First-principles data

- Hf3Ge2 [P4/mbm, no. 127], nickel at the hafnium position (4-fold site), 1 in 18: PBEsol electronic DOS in a window of about ±0.4 eV centered on the Fermi energy 0.646 states/eV per atom
- Pd5Ni [P4/mmm, no. 123]: PBEsol polycrystalline shear wave velocity 2.386 km s⁻¹, Debye characteristic temperature from elastic data 332.1 K
- CrIn2Se2S2 [Imma, no. 74]: HSE06 electronic DOS in a window of about ±0.4 eV centered on the Fermi energy 0.207 states/eV per atom, near-EF spin polarization 14.57 %, maximum spin magnetic moment on a single atom 3.307 μB
- Ti2AlSn [P4/mmm, no. 123], neutral carbon interstitial, 32-atom cell, from the pure elements: HSE06 (remark: doubtful: it includes the strain energy of another functional's geometry) defect formation energy -0.40 eV
- MgYCoCu3 [R3m, no. 160]: r2SCAN-L average volume per atom 15.0 Å3/atom
- V5Se4 [I4/m], Cd substituting for V (7-fold site), 1 in 15: HSE06 electronic DOS in a window of about ±0.4 eV centered on the Fermi energy 0.414 states/eV per atom
- Ca2LaAg2Ge2, (11-20)-cut slab, about 11 Å thick (on the ordered crystal's own axes): vdW-DF-cx electronic DOS in a window of about ±0.2 eV centered on the Fermi energy 0.483 states/eV per atom
- Y5Rh2Pd [Fmmm], neutral Rh-on-Y antisite (9-fold site), 32-atom cell: HSEsol electronic DOS in a window of about ±0.4 eV centered on the Fermi energy 0.642 states/eV per atom
- BeHg4S5 [I-4, no. 82]: SevenNet-0 (machine-learned potential) average volume per atom 23.8 Å3/atom
- Cd2ZnS2Te [P3m1, no. 156], indium at the cadmium position (site 4 of 4), 6.25% In: r²SCAN (remark: doubtful: the moment doesn't fit the electron count, so bands are partly filled on this k-mesh) total magnetization of the cell 0.778 μB, maximum spin magnetic moment on a single atom 0.154 μB
- Fr2PdBr6(1 1 1) surface [Fm-3m, no. 225], 6.2 Å film: BEEF-vdW (remark: doubtful: it includes the strain energy of another functional's geometry) specific surface energy 0.12 J/m²
- MgPt2Ga [P4/mmm, no. 123], neutral platinum vacancy defect, 32-atom cell: PBEsol electronic DOS in a window of about ±0.4 eV centered on the Fermi energy 0.278 states/eV per atom
- VGeO4(1 1 0) surface [I4_1md, no. 109], 8.9 Å film: PBEsol specific surface energy 0.86 J/m²
- Mg3RuPd2InGe2 [Amm2, no. 38]: optB88-vdW electronic DOS in a window of about ±0.4 eV centered on the Fermi energy 0.415 states/eV per atom
- K5AuI4 [I4/mmm, no. 139], neutral potassium vacancy defect (next to 4 Au and 2 I), 30-atom cell: SCAN+rVV10 (remark: doubtful) total magnetization of the cell 0.333 μB, maximum spin magnetic moment on a single atom 0.059 μB
- Rb2SeCl6 [Fm-3m]: HSE06 computed maximum gap around the Fermi energy 3.224 eV, computed energy separation between the highest filled and lowest empty states 3.224 eV
- Ti5Nb5Mo2 [C2/m, no. 12], vanadium at the niobium position (next to 2 Mo, 4 Nb and 8 Ti), 6.67% V: r²SCAN a 9.651 Å, lattice parameter b 4.608 Å, lattice parameter c 9.823 Å, average bond length at the dopant site (14 nearest neighbors) 2.974 Å, relative variation of the volume per atom -0.802 %
- V4GaS8 [F-43m, no. 216]: PET-OMat-S (machine-learned potential) heat of formation -0.92 eV atom⁻¹
- Nb3MoN4 [P-6m2, no. 187], boron at the nitrogen position (next to 6 Nb), 1 in 16: MACE-MPA-0 (machine-learned potential) substitution energy 1.06 eV
- Fr4TlBr5 [I4], (100) surface, 11.3 Å film: r²SCAN mean NN distance 3.409 Å, distance between the top and bottom atomic planes of the slab 10.42 Å, minimum interatomic distance 3.008 Å
- ordered SnSi2.5Ge0.5C3 [P1, no. 1], neutral native germanium interstitial, 28-atom cell: r²SCAN electronic DOS in a window of about ±0.4 eV centered on the Fermi energy 0.123 states/eV per atom
- VFe2Ni3 [P4/mmm, no. 123]: optPBE-vdW electronic DOS in a window of about ±0.4 eV centered on the Fermi energy 0.897 states/eV per atom, near-EF spin polarization -12.66 %, maximum spin magnetic moment on a single atom 2.455 μB
- AgZn4 [I4/mmm, no. 139]: SOGGA (remark: doubtful) electronic DOS in a window of about ±0.4 eV centered on the Fermi energy 0.264 states/eV per atom
- CsRb2Ag3AsP [R3m, no. 160]: PBEsol (remark: doubtful) static dielectric constant κ 12.3
- Hf3ZrRh2 [P4mm], V substituting for Hf (next to 5 Hf, 4 Rh and 4 Zr), 1 in 12: r²SCAN substitution energy 0.95 eV
- MoPd9Ag2 [P4/mmm, no. 123], neutral oxygen interstitial, 24-atom cell, from the pure elements: BLYP (remark: doubtful: it includes the strain energy of another functional's geometry) defect formation energy 0.94 eV
- ordered Hf0.25Zr0.25Ti0.5N [P4/mmm, no. 123]: HSE06 electronic DOS in a window of about ±0.4 eV centered on the Fermi energy 0.346 states/eV per atom
- HfNb2Si2(1 0 1) surface [P4/mbm, no. 127], 10.8 Å film: r²SCAN specific surface energy 2.72 J/m²
- Hg3PbTe4 [Pm-3m, no. 221]: PET-OMat-S (machine-learned potential) bulk elastic modulus 42 GPa
- ScZrBi(1 0 0) surface [P4/nmm, no. 129], 10.6 Å film: PBEsol specific surface energy 1.36 J/m²
- Ba2Al7Ge [P-4m2]: PBEsol electronic DOS in a window of about ±0.4 eV centered on the Fermi energy 0.297 states/eV per atom
- Hf4CuZn3 [P4/mmm], (110) surface, 11.4 Å film: BEEF-vdW E_vac − EF 4.35 eV